Within r2SCAN+rVV10, AuInSe2 in P42/m is found to have a phonon free energy Fph(50 K) of 20 meV/atom, a phonon free energy Fph(100 K) of 11 meV/atom, a phonon free energy Fph(200 K) of -19 meV/atom, a phonon free energy Fph(298 K) of -62 meV/atom, a phonon free energy Fph(600 K) of -235 meV/atom and a phonon free energy Fph(1000 K) of -525 meV/atom. magnesium orthotellurate in R3, No. 146 was studied in r²SCAN, where its phonon free energy Fph(50 K) equals 76 meV/atom, its phonon free energy Fph(100 K) equals 76 meV/atom, its phonon free energy Fph(200 K) equals 70 meV/atom, its phonon free energy Fph(298 K) equals 59 meV/atom, its phonon free energy Fph(600 K) equals -12 meV/atom and its phonon free energy Fph(1000 K) equals -160 meV/atom. Within r²SCAN, hexalithium uranate in R3̄m, No. 166 is found to have a phonon free energy Fph(50 K) of 74 meV/atom, a phonon free energy Fph(100 K) of 73 meV/atom, a phonon free energy Fph(200 K) of 67 meV/atom, a phonon free energy Fph(298 K) of 54 meV/atom, a phonon free energy Fph(600 K) of -19 meV/atom and a phonon free energy Fph(1000 K) of -171 meV/atom. Within r²SCAN, alpha-LiFeO2-type lithium indium oxide is found to have a phonon free energy Fph(50 K) of 57 meV/atom, a phonon free energy Fph(100 K) of 56 meV/atom, a phonon free energy Fph(200 K) of 46 meV/atom, a phonon free energy Fph(298 K) of 28 meV/atom, a phonon free energy Fph(600 K) of -65 meV/atom and a phonon free energy Fph(1000 K) of -245 meV/atom.